Calculated properties

We ran DFT (r2SCAN) on Pd₆Sr₂Si [R3̄m] and found that its K0 is 107 GPa. When LiZrTiTaC2S2 [R3m] is calculated with DFT (PBEsol), the magnetic moment is 0.00 Bohr magnetons per atom. We ran r²SCAN+rVV10 on MoW₁₃Ta₁₄O₇₆Te [R3] and found that its mass density is 6.44 g/cm³, its formation energy with respect to competing phases is 78 meV/atom and its cohesive energy is 6.86 eV atom⁻¹. We ran DFT (r2SCAN) on Ag8MnGa7O8SeS7 [P1] and found that its K0 is 36 GPa. We ran DFT (r2SCAN) on the (023) surface of ScGa7N8 [Cm] and found that its surface energy is 1.79 J m-2. When Pr2ScGaO6 [P21/c] is calculated with DFT (r2SCAN), the K0 is 179 GPa. When Ga₃Ru [P4₂/mnm] is calculated with DFT (r2SCAN), the shear modulus is 71 GPa and the elastic modulus is 179 GPa. We ran hybrid DFT (HSE06) on Pb₄Ca₂SrS₇ [P1] and found that its calculated direct band gap is 2.42 eV. When Hf26Nb2Mo4C19N13 [P4/mmm] is calculated with DFT (r2SCAN), the magnetic moment is 0.00 Bohr magnetons per atom. We ran DFT (r2SCAN) on the (121) surface of WNiBe [Imma] (no spin) and found that its work function Φ is 4.74 eV. When BaLa2O4 [P1] is calculated with DFT (r2SCAN), the EST(h⁺) is 0.44 eV and the STH level depth is 1.32 eV. We ran r²SCAN+rVV10 on CsNO3 [R-3c] and found that its heat of formation is -1.07 eV atom⁻¹. Experiment gives CsNO3 (P31) a formation enthalpy of -506 kJ/mol, or -1.049 eV/atom (298 K). We ran DFT (r2SCAN) on Sc₂GeN₂ [P4/nmm] (spin-unpolarized) and found that its mass density is 4.38 g/cm³, its cohesive energy is 5.77 eV atom⁻¹ and its DOS at EF is 0.174 per eV per atom. When Nb₁₅CrNi₈O₄₈ [P1] is calculated with r²SCAN+U, the atomic volume is 11.1 Å3/atom. We ran HSE06+D3 on phosphorus(III) oxide [P1̄] and found that its calculated bandgap energy is 1.78 eV. We ran DFT (r2SCAN) on Ga₂Be₁₁Pd₁₃ [Cmmm] and found that its K0 is 176 GPa. We ran band alignment in G0W0 (on r²SCAN's bands) on the (0 1 0) surface plane of CaCs₇Te₅F₂₃ [P1̄] (remark: from the mean of two faces 1.4 eV apart; the crystal distorts in a learned potential) and found that its G0W0 ionization potential of the most stable surface is 5.95 eV and its G0W0 electron affinity is 1.11 eV. We ran r²SCAN+rVV10 on Cu₂NS₄ [P2/m] and found that its exfoliation energy is 6.9 meV/Å^2. We ran DFT (r2SCAN) on RuIrGa3 [I4mm] (remark: the magnetic order is undecided) and found that its magnetic moment is 0.02 Bohr magnetons per atom. When Zr₃Y₄N₈ [P4₁32] is calculated with DFT (r2SCAN), the shear modulus is 118 GPa and the elastic modulus is 288 GPa. We ran DFT (r2SCAN) on SrCa2(OH)F5 [R-3m] and found that its magnetic moment is 0.00 Bohr magnetons per atom. When Bi₃AsSe₃ [P2₁/m] is calculated with r²SCAN+rVV10 (remark: without spin-orbit coupling), the calculated bandgap energy is 0.57 eV. We ran r²SCAN+U on nickel(II) dichromate [P1̄] (remark: the magnetic order is undecided) and found that its magnetic moment is 0.00 Bohr magnetons per atom. We ran r²SCAN, against HSE06's band edges on a substitutional Ca impurity at the Y site in Y₄Ba₃O₉ [R3] and found that its donor energy level below the bottom of the conduction band is 4.38 eV, its dopant acceptor level above the VBM is 0.80 eV and its ionization energy of the deepest defect level, measured from the nearer band edge is 0.80 eV. When ordered GeSe₀.₈S₀.₂ [C2/m] is calculated with HSEsol, the heat of formation is -0.17 eV atom⁻¹. When the (1 0 0) surface plane of ZnNiLa [C2/m] (spin-unpolarized) is calculated with DFT (r2SCAN), the work function Φ is 2.95 eV. When Zr₄Si₅Se [Cmcm] is calculated with DFT (r2SCAN), the heat of formation is -0.94 eV atom⁻¹. When the (1 0 0) surface plane of CuNdCl₄ [I4₁/a] is calculated with r²SCAN+rVV10, the surface energy is 0.37 J m-2. We ran DFT (r2SCAN) on GaScS₃ [Cmc2₁] and found that its mass density is 3.11 g/cm³, its formation energy with respect to competing phases is 9 meV/atom and its cohesive energy is 4.64 eV atom⁻¹. We ran r²SCAN+rVV10 on Ge₄Te₃Se₄ [P1̄] (spin-unpolarized) and found that its heat of formation is -0.14 eV atom⁻¹. When Hf₃SiB₄ [P6̄m2] is calculated with DFT (r2SCAN), the magnetic moment is 0.00 Bohr magnetons per atom. We ran the RPA on parting layers (on PBEsol's orbitals, with r²SCAN+D4's spacing and relaxation) on Ge₂As₂Te₅ [P3̄m1] and found that its ACFDT-RPA exfoliation energy E_exf is 17.6 meV/Å^2.